Computed values

At the r2SCAN+rVV10 level, the (001) face of monoclinic AgBi2O2(PO4) (No. 4) shows a γ_surf of 0.47 J/m^2.